compound  case  theory  remark  fluorine binding energy (positive when bound, relative to the free atom) for a charge-conserving reaction at q = 0 [eV]  binding energy Eb with respect to a free F atom (EF at the Si VBM, Eb > 0 if bound) [eV]  binding energy Eb with respect to a free F atom (EF at Si mid-gap, Eb > 0 if bound) [eV]  fluorine binding energy referenced to the free atom for a Fermi level at the silicon conduction band edge (positive when bound) [eV]
an N dangling bond (backed by two Si) with added F near the interface of Si3N4 on Si(001)  0.4 Å into the amorphous Si3N4 from interface 1  HSE06  one site in one model; the defect moves or rebonds away from this site; the site was built around H, so may be tight; a lower structure may be missing; its depth differs with its charge; not checked against measurements  0.63  0.34  0.63  0.09